Computed values

- amorphous InGaZnO4 quenched at 3 K/ps, O atom (bonded to 2 Ga and 1 Zn; 3.17 Å from the defect) at an O vacancy (charge 0; the missing O was bonded to 1 In, 1 Ga and 2 Zn; nearest metals Ga at 1.7 Å, Zn at 1.7 Å, In at 2.6 Å, Zn at 2.8 Å and Ga at 3.7 Å): LAK on r²SCAN geometries (remark: such values missed their lab check; a learned potential made the glass) C_Q(¹⁷O) 4.34 MHz